Calculated properties

At the r²SCAN+U level, CuSO$_4$·3H$_2$O [No. 9] shows a nearest neighbours (H–O) of 0.98 Å, a nearest neighbours (S–O) of 1.47 Å and a nearest neighbours (Cu–O) of 1.95 Å.
At the r²SCAN+U level, Ba$_3$SrFe$_2$O$_9$ [No. 164] shows a nearest neighbours (Fe–O) of 1.79 Å, a nearest neighbours (Sr–O) of 2.36 Å and a nearest neighbours (Ba–O) of 2.76 Å.
At the r²SCAN+rVV10 level, C7H8AgN5O3 [P-1] shows a nearest neighbours (C–H) of 1.08 Å, a nearest neighbours (O–N) of 1.25 Å, a nearest neighbours (C–N) of 1.32 Å and a nearest neighbours (Ag–N) of 2.19 Å.
According to r²SCAN+rVV10, LiAt·H$_2$O [No. 51] has a nearest neighbours (O–H) of 0.98 Å, a nearest neighbours (Li–O) of 2.05 Å and a nearest neighbours (H–At) of 2.75 Å.
According to r2SCAN meta-GGA, U$_3$Cu$_3$Sn$_4$ [No. 220] has a nearest neighbours (Cu–Sn) of 2.68 Å and a nearest neighbours (U–Cu) of 2.94 Å.
According to r2SCAN meta-GGA, CaMgAg$_6$ [No. 25] has a nearest neighbours (Ag–Ag) of 2.83 Å, a nearest neighbours (Mg–Ag) of 2.92 Å and a nearest neighbours (Ca–Ag) of 3.02 Å.
At the r2SCAN meta-GGA level, NiPt2B [Pnma] shows a nearest neighbours (Ni–B) of 1.99 Å and a nearest neighbours (Pt–B) of 2.18 Å.
According to r²SCAN+rVV10, Cs$_2$KSbCl$_6$ [No. 14] has a nearest neighbours (Sb–Cl) of 2.65 Å, a nearest neighbours (K–Cl) of 2.99 Å and a nearest neighbours (Cs–Cl) of 3.47 Å.
According to r2SCAN meta-GGA, YNiPt [No. 74] has a nearest neighbours (Ni–Ni) of 2.55 Å, a nearest neighbours (Ni–Pt) of 2.61 Å and a nearest neighbours (Y–Ni) of 2.98 Å.
According to r2SCAN meta-GGA, Na2CaRuO4 [Imma] has a nearest neighbours (Ru–O) of 1.98 Å, a nearest neighbours (Ca–O) of 2.29 Å and a nearest neighbours (Na–O) of 2.30 Å.
At the r2SCAN meta-GGA level, Zr$_2$AgZn [No. 123] shows a nearest neighbours (Zr–Zn) of 2.88 Å and a nearest neighbours (Zr–Ag) of 3.03 Å.
At the r2SCAN meta-GGA level, Mn2NiPd9 [P4/mmm] shows a nearest neighbours (Ni–Pd) of 2.70 Å, a nearest neighbours (Pd–Pd) of 2.70 Å and a nearest neighbours (Mn–Pd) of 2.74 Å.